| Crystal | Symmetry | Case | Theory | Remark | Result |
|---|---|---|---|---|---|
| Si(100)-(2×1):Cl with one Cl per dimer atom | - | reaction MoO2Cl2 → MoOCl* + O* + Cl* (in which further bonds part too, opening one of the surface's Si-Si bonds, with one of its O inserted into a bond of the surface), 1.18 nm² of surface per supercell | r2SCAN+rVV10 | not checked against measurements; other bonds change too | reaction energy from the separated reactants to the adsorbed products 0.90 eV |
| Cu2O(100) with 5.6 bridging OH per nm² (a model of copper's native oxide) | - | reaction O-H* + Hf(MeCp)2Me(OMe) → O-Hf(MeCp)2Me* + MeOH (Hf(MeCp)2Me(OMe) = methoxo(methyl)bis(methylcyclopentadienyl)hafnium), 1.43 nm² cell, gas at 10 Pa | transition-state theory on r2SCAN+rVV10 | this method missed its lab check on sticking probabilities | E_a(from adsorbed state, 250 °C) in the Arrhenius rate law 0.49 eV; log10 of the pre-exponential factor for the reaction from the adsorbed state in s⁻¹ at 250 °C 11.3; log k (base 10, k in s⁻¹) for the surface reaction from the adsorbed state at 250 °C 6.6; log10(k_rev/s⁻¹) at 250 °C 10.1; log10 of the probability of reaction per gas-surface collision at 250 °C -2.2 |
| Ni(TMEDA)Cl2* conversion to Ni(TMEDA)Cl* by reaction with AlCl2* (by-product AlCl3*) on the Al/Ni-terminated NiAl(110) slab | - | tmeda: tetramethylethylenediamine | r2SCAN+rVV10//rev-vdW-DF2 | this method puts whole depositions too far uphill | reaction energy at infinite separation of the adsorbed species -0.84 eV |
| bare Mo(110) | - | bis(ethylcyclopentadienyl)ruthenium adsorbed on a full inhibitor layer of 3-hexyne (bound by hexyne → C6H9* + ½ H2; 3.3 per nm²), less one molecule per cell,, 1.54 nm² cell, gas at 10 Pa | transition-state theory on r2SCAN+rVV10 | not checked against measurements; with estimated vibrations | lg θ_eq for molecular adsorption at 250 °C, with no reactions considered -8.2 |
| Al-terminated θ-CuAl2(110)/Cl/Al2-terminated θ-CuAl2(110) junction with 3.3 Cl atoms/nm² | - | bottom-up layer sequence, 0° between close-packed rows | r2SCAN | an idealized interface; a lower structure may exist | minimum Cl-Al distance 2.33 angstrom; minimum Cl-Cu distance 3.18 angstrom |
| the aqueous cleavage of the Si-O bond of Si(OSiH3)2(OH)-OSiH3 (a cluster model of SiO2) by water (helped by ethylenediamine) | - | 3 further explicit waters, etchant at 1 mol/L, associative path | ωB97M-V/SMD//B3LYP-D4 | this method missed its lab check | electronic complexation energy (reactant complex minus separated reactants) -71.6 kJ/mol; ΔE_el(separated reactants → TS1, Si–O formation + H transfer) -24.2 kJ/mol; electronic energy of intermediate 1 (adduct) referenced to the infinitely separated reactants -39.7 kJ/mol; ΔE(TS2, H transfer) relative to separated reactants -37.9 kJ/mol; ΔE_elec of INT2 (adduct) vs. separated reactants -68.3 kJ/mol; electronic energy ΔE of the third TS (rupture of the Si–O bond) measured from the isolated reactants -34.1 kJ/mol |
| a shorted capacitor of polar (Pca21) ZrO2 (001) between V-ended VN(111) electrodes | - | 8 cation planes thick, rock-salt VN strained to fit the film, abrupt single-domain model, polarization counted from cubic fluorite, at the interface that the polarization points away from | r2SCAN+rVV10 | not checked against measurements; the electrode is strained by up to 5.0% | surface density of contacts between the film's O and the electrode's V 22.5 per nm²; shortest distance from a film oxygen atom to an electrode vanadium atom 1.97 angstrom; average O(film)–V(electrode) contact distance 2.17 angstrom; surface density of contacts between the film's Zr and the electrode's V 23.8 per nm²; shortest distance from a film zirconium atom to an electrode vanadium atom 2.83 angstrom; average Zr(film)–V(electrode) contact distance 3.37 angstrom |
| LuNiSn | Pnma | r2SCAN cell and atomic positions, with c > a > b | LAK | - | G/A (ballistic) across (001) 0.344 ×10¹⁵ S/m²; G/A (ballistic) across (100) 0.411 ×10¹⁵ S/m²; G/A (ballistic) across (010) 0.546 ×10¹⁵ S/m²; G/A (ballistic) across (110) 0.505 ×10¹⁵ S/m²; G/A (ballistic) across (101) 0.387 ×10¹⁵ S/m²; G/A (ballistic) across (011) 0.511 ×10¹⁵ S/m² |
| Ti_6 cluster on 1L-WSe2 | - | unreacted adsorbed state | PBEsol | the same calculation in r2SCAN+rVV10 missed its lab check; rests on an intact structure that is metastable against reacting with the surface; the flat form isn't level | energy of the heaped or upright form less the flat-lying form -1.05 eV |
| Al | Fm-3m | Cu on one Al site paired with F displaced from the center of a second, vacant Al site, 108-site cell, d_pair = 3.34 Å, site-to-site distance 2.82 Å, 1 host neighbor in common, CN(F–Al) = 3 | RPBE on rescaled r2SCAN geometries | the same calculation in r2SCAN missed its lab check on indium's pairs in Cu and Ag; takes r2SCAN's k-mesh correction, which is too large for this functional; may include binding to the vacancy beside F; may not be converged with the k-mesh | E_b (positive if bound) 0.074 eV |
| two-atom system of uncharged Lu and Bi in free space | - | lowest potential curve found, separated-atom asymptote set to zero | scalar-relativistic CCSD(T) | not checked against measurements; lacks spin-orbit coupling, which matters here | E_int at R = 1.2 Å 146.1 eV; E_int at R = 1.3 Å 97.86 eV; E_int at R = 1.4 Å 65.49 eV; E_int at R = 1.5 Å 43.77 eV; E_int at R = 1.6 Å 29.15 eV; E_int at R = 1.8 Å 12.39 eV |
| free-standing (011) slab of monoclinic (P21/c) ZrO2 with 16 cation layers | - | no adsorbates | r2SCAN+rVV10 | not checked against measurements | ⟨q_Bader⟩ of cations in cation layer 1 (surface layer = 1, average of both faces) 2.60 e; ⟨q_Bader⟩ of cations in cation layer 2 (surface layer = 1, average of both faces) 2.66 e; ⟨q_Bader⟩ of cations in cation layer 3 (surface layer = 1, average of both faces) 2.67 e; ⟨q_Bader⟩ of cations in cation layer 4 (surface layer = 1, average of both faces) 2.67 e; ⟨q_Bader⟩ of cations in cation layer 5 (surface layer = 1, average of both faces) 2.68 e; ⟨q_Bader⟩ of cations in cation layer 6 (surface layer = 1, average of both faces) 2.67 e |
| 2L α-In2Se3 (AbBcA/BaCcB, tetrahedral sides outward) | - | compressive normal stress of 2 GPa across the layers, letters run bottom to top, capital letters denote anions | HSE06 on r2SCAN+rVV10 geometries | not checked against measurements; a layer's own planes slip at some shifts, so it may keep its form only by symmetry | highest valence-band energy minus the top-side vacuum energy, at 0.42 of the way from the Γ point to the K point -5.338 eV; layer 1 contribution to the VBM (layers counted from the bottom) 51 %; layer 2 contribution to the VBM (layers counted from the bottom) 49 %; E_C(Γ) − E_vac,top -4.113 eV; fraction of the CBM state localized on layer 1 from the bottom 49 %; fraction of the CBM state localized on layer 2 from the bottom 51 % |
| HCOOH adsorbed on hydroxylated wurtzite ZnO(10-10), with 3.0 terminal OH, 3.0 bridging OH and 3.0 H2O per nm² | - | coverage 0.75 per nm², intact | HSE06-D3//r2SCAN+rVV10 | not checked against measurements; at best metastable, as a reacted form is lower in r2SCAN+rVV10 | electronic adsorption energy ΔE_ads, exothermic negative -0.82 eV |
| a 2-atom W cluster on Cu(100) | - | lowest form found, unreacted with the surface | r2SCAN+rVV10 | this method missed its lab check | energy gain per atom on clustering of isolated adatoms (positive if clustering is favourable) 1.51 eV; E_detach (one atom to an isolated adatom) 3.03 eV; formation energy per atom with respect to bulk metal 3.31 eV; E_b/n relative to isolated gas-phase atoms (positive = bound) 5.04 eV |
| O vacancy–NH complex near the amorphous SiO2/amorphous InGaZnO4 interface (model 2) | - | 1.3 Å into the a-InGaZnO4 from interface 2 | HSE06 | one site in one model; a metastable level; the glass itself may hold the carrier; includes a wider rearrangement of the stack; its depth differs with its charge; this method missed its lab check | (+2/+1) charge transition level above the a-InGaZnO4 VBM 1.94 eV |